Simulation summary

formula  space group  case  method  remark  result
Br-for-NH2 exchanged AlN(10-10) at 2.2 per nm², with one NH2 on each top Al and one H on each top N before the exchange  -  lateral cell area of 0.93 nm²  r²SCAN+rVV10  -  Q_Bader (mean, before modification) of surface Al that ends up bonded to 1 added Br 2.51 e; post-modification mean Bader charge of surface Al bound to 1 added Br 2.48 e; pre-modification average Al–N back-bond distance (bonds that remain unbroken) at surface Al sites that bind 1 added Br 1.898 angstrom; final mean length of surviving Al–N back bonds at surface Al coordinated by 1 added Br 1.874 angstrom
hydroxylated α-Al2O3(0001) with 15.3 bridging OH per nm²  -  reaction O-H* + TiI4 → O-TiI3* + HI (first ligand exchange), periodic cell with a 1.37 nm² cross section  HSE06-D3(BJ)//r²SCAN+rVV10  r2SCAN+rVV10 missed its lab check on barriers; a higher saddle may lie on the way  activation energy from the adsorbed state 1.71 eV; E_TS relative to the separated reactants -0.59 eV; E_a,rev from an intermediate 1.56 eV; effective barrier with desorption included (largest climb from any state to a later one along the reaction path) 1.71 eV
fluorinated β-Ga2O3(010), with 11.6 F per nm²  -  ligand transfer F* + TiBr4 → Br* + TiFBr3, which hands Br to a top Ga atom (originally bonded to 3 F and 2 O), 1.37 nm² cell  rev-vdW-DF2//r²SCAN+rVV10  r2SCAN+rVV10 missed its lab check on barriers; a higher saddle may lie on the way; a more strongly bound state lies off this path; the surface is metastable, as it has a lower form  overall activation energy with desorption included, taken as the largest climb from any state to a later one 0.51 eV
monoclinic hafnium dioxide  P2_1/c, monoclinic  niobium–nitrogen complex (Nb_{Hf}–N_{i}), charge +2, atom: N with 2 O at 1.44 to 1.49 Å, 1 Nb at 2.07 Å and 1 Hf at 2.60 Å, part of the defect  r²SCAN ΔSCF  such values missed their lab check  N 1s core-level binding energy shift relative to substitutional N on the O site in charge state -1 6.26 eV; initial-state component of the N 1s XPS chemical shift, referenced to nitrogen substituting for oxygen in the -1 charge state 5.89 eV; final-state component of the N 1s CLS (vs. N_O with q = -1) 0.37 eV
O2 interstitial in amorphous In-Ga oxide with a cation ratio of In:Ga = 1:5  -  defect charge 0, O2 in the triplet state, with no O–metal bonding  r2SCAN  a learned potential made the glass  O–O bond distance 1.214 angstrom; highest defect-mode frequency in the harmonic, fixed-host approximation 1512 cm^-1; Bader charge averaged over those O atoms -0.08 e
amorphous Ga-Zn oxide (Ga:Zn = 2:1)  -  Ga atom (bonded to 4 O; 3.59 Å from the defect) at an O vacancy (charge 0; the missing O was bonded to 2 Ga and 1 Zn; nearest metals Ga at 1.5 Å, Ga at 1.6 Å, Zn at 3.3 Å, Ga at 3.3 Å and Ga at 3.5 Å)  r2SCAN  not checked against measurements; a learned potential made the glass; with the core hole its sign may differ  Ga 1s binding energy shift in the initial-state approximation, relative to the Ga mean in the pristine film 0.10 eV; ΔE_B(Ga 1s, initial state) with respect to the same site in the defect-free cell 0.15 eV
silicon-doped P6₃mc InN with 1.39% substitution on the indium sublattice (4.5×10²⁰ dopant atoms/cm³)  -  periodic neutral impurities, r2SCAN lattice of the undoped host, spin-orbit coupling neglected  TASK on r²SCAN geometries  the same calculation in HSE06 missed its lab check  E_F relative to the VB edge 1.740 eV; optical band gap widening 1.262 eV; electron conductivity effective mass 0.310 mₑ; unscreened Drude plasma energy 1.41 eV
low-cristobalite SiO2(101) (single-silanol coverage: 4.9 nm⁻²)  -  band of the O-H stretch of weakly hydrogen-bonded OH bonded to Si (the higher in wavenumber of 2 such; one mode per cell) at the reacting site after the step Mg-O-H* + HfCl4 → Mg-O-HfCl3* + HCl (earlier: MgCp2 binds at O-H and loses Cp as CpH, then H2O replaces the grafted group's Cp with OH, releasing CpH), lateral cell size 1.6 nm²  PBEsol  such values missed their lab check in r2SCAN+rVV10; the product may have lower forms  ω_harm 3646 cm^-1